DFT results

WPd4 in R-3m, neutral H interstitial, 35-atom cell
functional: DFT-r2SCAN
DOS near EF (about ±0.4 eV): 0.993 states/eV per atom

HfPd3Te7Se in P3m1, palladium-site platinum (Pt_Pd) (site 3 of 3), 1-in-9 replacement
functional: r2SCAN+rVV10
DOS near EF (about ±0.4 eV): 0.406 states/eV per atom

FeNi14Si in P4/mmm, neutral nickel vacancy (V_Ni) (site 4 of 5), 32-atom host supercell
functional: GAM
DOS near EF (about ±0.4 eV): 1.230 states/eV per atom
near-EF spin polarization: -67.27 %
net spin magnetisation per cell: 20.7 μ_B
largest local magnetic moment (spin contribution): 3.084 μ_B

cubic Laves phase YbFe2 in Fd-3m
functional: PBEsol+SOC
remark: 4f moments left out
DOS near EF (about ±0.4 eV): 1.357 states/eV per atom
largest local magnetic moment (spin contribution): 2.162 μ_B
largest absolute orbital contribution to an atom's magnetic moment: 0.057 μ_B

Ta2WCo12 in I4/m
functional: MS0
DOS near EF (about ±0.4 eV): 0.697 states/eV per atom
near-EF spin polarization: -47.40 %
largest local magnetic moment (spin contribution): 1.501 μ_B

ordered V6Mo0.5W0.5 in P-1
functional: DFT-r2SCAN
DOS near EF (about ±0.4 eV): 1.381 states/eV per atom
ΔE_mix vs. C2/m V6Mo and C2/m V6W: 0.247 meV/atom

Y8GaTe4S3 in R-3m, Se substituting for Te (site 1 of 2), 1 in 8
functional: r2SCAN+SOC
DOS near EF (about ±0.4 eV): 0.359 states/eV per atom

ZrTa3V8 in P3m1, neutral vanadium vacancy (Vac_V) (site 1 of 4), 36-atom host supercell
functional: DFT-r2SCAN
DOS near EF (about ±0.4 eV): 1.193 states/eV per atom

TaW3S2Se6 in Pmm2, neutral Se vacancy (site 1 of 3), 24-atom cell
functional: HSE12
DOS near EF (about ±0.4 eV): 0.259 states/eV per atom

LaPt2Zn2 in I4/mmm
functional: DFT-r2SCAN
DOS near EF (about ±0.4 eV): 0.431 states/eV per atom

SrMgZnGa2 in I-4m2, Ge substituting for Ga, 1 in 10
functional: HISS
DOS near EF (about ±0.4 eV): 0.314 states/eV per atom

MgTiPd in P4/nmm, neutral palladium on the titanium site (Pd_Ti), 54-atom host supercell
functional: MS0
DOS near EF (about ±0.4 eV): 0.544 states/eV per atom

Sc4Rh7Ge6 in Im-3m
functional: DFT-PBEsol
DOS near EF (about ±0.4 eV): 0.436 states/eV per atom

Mo2W2ReS9Te in Cm
functional: r2SCAN+D3(BJ)
DOS near EF (about ±0.4 eV): 0.296 states/eV per atom
near-EF spin polarization: 18.00 %
largest local magnetic moment (spin contribution): 0.533 μ_B
ΔE_mix vs. Cm Mo4ReS9Te and Cm W4ReS9Te: 0.539 meV/atom

MoCuAl10 in P-1
functional: DFT-PBEsol
DOS near EF (about ±0.4 eV): 0.496 states/eV per atom

YPo in Fm-3m, polonium-site bismuth (Bi_Po), 25% Bi doping
functional: LAK
DOS near EF (about ±0.4 eV): 0.600 states/eV per atom

Ir2RhAl8 in Immm
functional: r2SCAN+SOC
DOS near EF (about ±0.4 eV): 0.242 states/eV per atom

Ta2MoW2CrN6 in C2/m
functional: MS-B86bl
DOS near EF (about ±0.4 eV): 0.383 states/eV per atom

FeIr6Pt in P4/mmm
functional: optB86b-vdW
DOS near EF (about ±0.4 eV): 1.199 states/eV per atom
near-EF spin polarization: 14.25 %
largest local magnetic moment (spin contribution): 2.327 μ_B

Hf2Sb in I4/mmm, Si substituting for Sb, 1 in 16
functional: optB88-vdW
DOS near EF (about ±0.4 eV): 0.686 states/eV per atom

ordered Ag3Ga0.5Al0.5 in P4/mmm, neutral silver on the aluminum site (Ag_Al), 32-atom host supercell
functional: DFT-r2SCAN
DOS near EF (about ±0.4 eV): 0.270 states/eV per atom

Y4AsSe3 in Cmmm, neutral Se interstitial, 32-atom cell
functional: DFT-HSE06
DOS near EF (about ±0.4 eV): 0.313 states/eV per atom

Ga3BAs4 in P3m1, neutral hydrogen at an interstitial site (H_i), 32-atom host supercell
functional: DFT-r2SCAN
DOS near EF (about ±0.4 eV): 0.087 states/eV per atom

Cu3Au-type TiPt3
functional: MN15-L
DOS near EF (about ±0.4 eV): 0.609 states/eV per atom

Mg3HfZr12 in P4/mmm
functional: HISS
DOS near EF (about ±0.4 eV): 0.817 states/eV per atom

Mn6N in C2/m, neutral N vacancy, 28-atom cell
functional: DFT-HSE06
DOS near EF (about ±0.4 eV): 0.763 states/eV per atom

Fe3Ir13 in Amm2, neutral iron on the iridium site (Fe_Ir) (site 3 of 7), 32-atom host supercell
functional: MVS
DOS near EF (about ±0.4 eV): 0.824 states/eV per atom
near-EF spin polarization: -7.82 %
net spin magnetisation per cell: 26.28 μ_B
largest local magnetic moment (spin contribution): 3.346 μ_B

BaMg4Pd in Pmma
functional: HISS
DOS near EF (about ±0.4 eV): 0.497 states/eV per atom

ScPd7Ga2 in I4/mmm
functional: DFT (LDA)
DOS near EF (about ±0.4 eV): 0.268 states/eV per atom

Sc6Te3SeS2 in C2/m, sulfur-site chlorine (Cl_S), 25% Cl doping
functional: vdW-DF3-opt2
DOS near EF (about ±0.4 eV): 0.499 states/eV per atom

MoReS3Se in Pmm2
functional: rVV10
DOS near EF (about ±0.4 eV): 0.517 states/eV per atom

CeFe2P2 in I4/mmm, cerium-site lithium (Li_Ce), 1-in-5 replacement
functional: DFT-PBEsol
DOS near EF (about ±0.4 eV): 1.256 states/eV per atom